Simulation summary

Q: What does r²SCAN+U+rVV10 give for TiIBr in Pmn2_1, #31?
A: The computed least direct gap is 2.23 eV and the computed band gap with spin-orbit coupling is 2.06 eV.

Q: What does HSE06 give for Na2CrCl2F2 in P-1?
A: The computed least direct gap is 3.81 eV.

Q: What does r²SCAN give for Na2Rh2ZrO6 in C2/m?
A: The computed least direct gap is 2.05 eV.

Q: What does HSE06 give for Ac2Cu2O5 in C2/m, #12?
A: The computed least direct gap is 3.10 eV and the computed band gap with spin-orbit coupling is 2.80 eV.

Q: What does HSE06 give for C5H6O2 in P2_12_12_1, #19?
A: The computed least direct gap is 3.85 eV and the computed band gap with spin-orbit coupling is 3.82 eV.

Task: estimate the r²SCAN+U result for Na2SrNpBr8 in P2/m.
Answer: computed least direct gap 1.51 eV and computed band gap with spin-orbit coupling 1.41 eV

Task: estimate the HSE06 result for K2CdUS4 in P2/m, #10.
Answer: computed least direct gap 2.59 eV

Q: What does HSE06 give for FeW(PO4)2 in P2_1/m, #11?
A: The computed least direct gap is 1.76 eV.

Q: What does r²SCAN+rVV10 give for CsRbTiBr6 in P312, #149?
A: The computed least direct gap is 1.98 eV.

Task: estimate the r²SCAN+rVV10 result for Tl2CeGeS4 in P2/m.
Answer: computed least direct gap 0.36 eV and computed band gap with spin-orbit coupling 0.20 eV

Q: What does HSE06 give for Cs2LiNd(BO3)2 in Pbcm, #57 (remark: 4f levels left out)?
A: The computed least direct gap is 6.34 eV.

Q: What does HSE06 give for rhombohedral GeTe?
A: The computed least direct gap is 0.97 eV, the computed band gap with spin-orbit coupling is 0.63 eV and the computed least direct gap with spin-orbit coupling is 0.93 eV.
Measurements on it find an optical gap of 0.5 eV.

Q: What does HSE06 give for TlLuMnSe3 in Cmcm, #63?
A: The computed least direct gap is 2.60 eV and the computed band gap with spin-orbit coupling is 2.35 eV.

Task: estimate the HSE06 result for Tl2VI4Cl2 in C2/m, #12.
Answer: computed least direct gap 1.30 eV and computed band gap with spin-orbit coupling 1.21 eV

Task: estimate the r²SCAN+rVV10 result for KLiY2Te4 in Cmcm, #63.
Answer: computed least direct gap 1.55 eV and computed band gap with spin-orbit coupling 0.99 eV

Task: estimate the HSE06 result for GdFeO3-type TmVO3 (remark: 4f levels left out).
Answer: computed least direct gap 2.93 eV

Task: estimate the HSE06 result for LiCo(SeO4)2 in C2/m, #12.
Answer: computed least direct gap 2.54 eV

Task: estimate the HSE06 result for NaMo3O4(PO4)3 in P-1, #2.
Answer: computed least direct gap 2.18 eV

Task: estimate the HSE06 result for TlTiVF6 in C2/c.
Answer: computed least direct gap 2.81 eV and computed band gap with spin-orbit coupling 2.79 eV

Q: What does HSE06 give for BaLaZrN3 in P2_1/m, #11?
A: The computed least direct gap is 1.73 eV and the computed band gap with spin-orbit coupling is 1.73 eV.

Q: What does HSE06 give for RbNaRhCl6 in P312?
A: The computed least direct gap is 1.54 eV.

Task: estimate the r²SCAN+rVV10 result for Ba4PHS2 in Imma.
Answer: computed least direct gap 0.89 eV

Task: estimate the HSE06 result for KBrO4 in Pnma, #62.
Answer: computed least direct gap 5.67 eV and computed band gap with spin-orbit coupling 5.64 eV

Q: What does HSE06 give for NaAlF4 in P2_1/c, #14?
A: The computed least direct gap is 9.40 eV and the computed band gap with spin-orbit coupling is 9.40 eV.